Computed values

We ran WC on CoCu in P3m1, trigonal and found that its density of states within about 0.4 eV of the Fermi energy is 0.809 states/eV per atom, its spin polarization near EF is -51.06 % and its maximum local spin moment is 1.634 μ_B.

When Na3LiPtO4 in Cm, monoclinic is calculated with OFR2 (remark: doubtful: a missing or small moment may come from starting with too little spin, or none), the density of states within about 0.4 eV of the Fermi energy is 0.747 states/eV per atom.

When the Zn_Al defect in beta-Mn-type Mo3Al2C (1 in every 16 substituted) is calculated with PET-OMat-S (machine-learned potential) (remark: doubtful: the cells may differ in a second way, such as a distortion that only some of them made, so their differences needn't come from the stated change), the substitutional energy is 0.28 eV.

We ran PBEsol on Ba2CrNbO6 in Fm-3m, cubic (remark: not the ground state) and found that its mean atomic volume is 12.7 Å3/atom.

When the (11-20) surface plane of MgCd2S2Te in P3m1, trigonal (6.4 Å slab) is calculated with PBEsol+D3 (remark: doubtful: it includes the strain energy of another functional's geometry), the surface formation energy is 0.59 J m-2.

When a sheet of InGa3Se3S is calculated with optB88-vdW, the electron affinity (EA) is 4.26 eV.

We ran r2SCAN on Cd substituting for Zn in LaAuZnAs2 in P3m1 (1 in 9) and found that its density of states within about 0.4 eV of the Fermi energy is 0.079 states/eV per atom.

We ran PBEsol on the (001) surface plane of Hf5Bi4 in I4/m, tetragonal (7.6 Å slab) and found that its work function is 4.19 eV.

We ran PBEsol on Nb2W4C3N3 in P3m1, trigonal and found that its formation energy is -0.50 eV/atom.

We ran MACE-MPA-0 (machine-learned potential) on the (101) surface plane of HfTa5Mo4 in P4/mmm, tetragonal (12.6 Å slab) and found that its surface formation energy is 2.92 J m-2.

We ran PBEsol+D3 on the O_i[0] defect in In2GaSb3 in P2_1, monoclinic (24 atoms/cell) (remark: doubtful: the k-points may have missed a band edge, or a crossing of bands) and found that its calculated HOMO-LUMO energy gap ΔEHL is 0.120 eV.

We ran HSE06+D3(BJ) on Zr2TiTe6 in C2/m, monoclinic and found that its calculated Eg is 0.00 eV.

We ran PBEsol on Ga6AlInAs6Sb2 in Pm, monoclinic and found that its mean atomic volume is 24.8 Å3/atom.

We ran r2SCAN on the (11-20) surface plane of In3GaAsSb3 in R3m, rhombohedral (4.5 Å slab) and found that its electron affinity (EA) is 3.69 eV.

When the (010) surface of AuAg4In in Cmmm (12.5 Å film) is calculated with LDA (remark: doubtful), the density of states within about 0.2 eV of the Fermi energy is 0.258 states/eV per atom.

When Fe5Sn in P2/m, monoclinic is calculated with LDA, the density of states within about 0.4 eV of the Fermi energy is 1.028 states/eV per atom, the spin polarization near EF is -18.98 % and the maximum local spin moment is 2.299 μ_B.